Calculated properties

Compound, Symmetry, Functional, Result
Ba4Co2Se4I5, I4/m, r²SCAN+rVV10, Se local moment 0.05 Bohr magnetons
Fe2RhAu, P4/mmm, r2SCAN, Fe local moment 3.26 Bohr magnetons; Rh local moment 0.81 Bohr magnetons; Au local moment 0.15 Bohr magnetons
La6NiCl11, C2/m, r²SCAN+rVV10, Ni local moment 0.16 Bohr magnetons
CrFe14Zn, Cmmm, r2SCAN, Cr local moment -2.74 Bohr magnetons; Zn local moment -0.07 Bohr magnetons
Ce3NpO8, R-3m, r2SCAN, Np local moment 2.59 Bohr magnetons
V4FeRu3, Pmmm, r2SCAN, Fe local moment 2.51 Bohr magnetons
La10Sn3Bi3, P-62m, r2SCAN, Sn local moment -0.08 Bohr magnetons; Bi local moment -0.05 Bohr magnetons
BaIrTeO6, P312, r2SCAN, Ir local moment 0.46 Bohr magnetons
Mn6Co5Rh, Immm, r2SCAN, Rh local moment 0.29 Bohr magnetons
Ce2Sc2Si2C, I4/mmm, r2SCAN, Ce local moment 0.92 Bohr magnetons
InSn2VCl8, P-1, r²SCAN+U+rVV10, V local moment 1.75 Bohr magnetons
Sr2MnPt3As4, P-4m2, r2SCAN, Mn local moment 4.03 Bohr magnetons
ZrMnP, Pnma, r2SCAN, Zr local moment -0.22 Bohr magnetons; Mn local moment 2.49 Bohr magnetons; P local moment -0.03 Bohr magnetons
YCoRuGa2, I-4m2, r2SCAN, Y local moment -0.08 Bohr magnetons; Co local moment 0.69 Bohr magnetons; Ru local moment -0.27 Bohr magnetons
Y3Zr3RuBi2, P-62m, r²SCAN+rVV10, Y local moment 0.14 Bohr magnetons; Zr local moment 0.27 Bohr magnetons; Ru local moment 0.29 Bohr magnetons
Pd3VSe4, P-43m, r²SCAN+rVV10, Pd local moment 0.13 Bohr magnetons; V local moment 0.36 Bohr magnetons